Computed values

At the DFT-r2SCAN level, Al2Cu (I4/mcm, tetragonal) (C16 structure, uniaxial tension along [110], all other stress components relaxed) shows a length of the most stretched Al–Al bond at 0% tensile strain of 2.850 Å, a length of the most stretched Al–Al bond at 1% tensile strain of 2.862 Å and a length of the most stretched Al–Al bond at 2.5% tensile strain of 2.881 Å.

At the DFT-r2SCAN level, ScAl3 (Pm-3m, cubic) (Cu₃Au-type, simple shear on the (001) plane in the [110] direction, other stress components relaxed) (remark: past the first instability in r2SCAN) shows an interatomic distance of the Al-Al neighbours stretched most by the load at 24.5% strain in shear of 3.253 Å, an interatomic distance of the Al-Al neighbours stretched most by the load at 28% strain in shear of 3.315 Å, an interatomic distance of the Al-Al neighbours stretched most by the load at 31.5% strain in shear of 3.380 Å and an interatomic distance of the Al-Al neighbours stretched most by the load at 35% strain in shear of 3.446 Å.